Calculated properties

HgSc2Se2Te2 (No. 5) (keeping the HgGa2Se2Te2 lattice) was studied in PBEsol, where its lowest optical-branch frequency at the BZ center (negative for an imaginary mode) equals 20.18 cm^-1.
In3AlP2As2 (P3m1) (-1.5% uniaxial strain along [1-100]) was studied in CHGNet 0.3.0 (machine-learned potential), where its lowest optical-branch frequency at the BZ center (negative for an imaginary mode) equals 14.08 cm^-1.
Within PBEsol, Ba2SrLa3Ca6 (I4mm) (+3% biaxial strain in the (110) plane) is found to have a lowest optical-branch frequency at the BZ center (negative for an imaginary mode) of 32.51 cm^-1.
Within PBEsol, ScInN2 (Pmma) is found to have a lowest optical-branch frequency at the BZ center (negative for an imaginary mode) of 63.73 cm^-1.
silver(I) carbonate (No. 11) (shear strain of +0.75% between the [001] and [010] directions) was studied in HISS, where its lowest optical-branch frequency at the BZ center (negative for an imaginary mode) equals 20.14 cm^-1.
Within r2SCAN, BaTiPb2O6 (No. 99) is found to have a lowest optical-branch frequency at the BZ center (negative for an imaginary mode) of -77.01 cm^-1.
Within HSE06, CdZnSi2As4 (No. 82) is found to have a lowest optical-branch frequency at the BZ center (negative for an imaginary mode) of 63.88 cm^-1.
Within SevenNet-0 (machine-learned potential), gamma-nickel(II) orthosilicate (+1.6% biaxial strain parallel to (110)) is found to have a lowest optical-branch frequency at the BZ center (negative for an imaginary mode) of 113.8 cm^-1.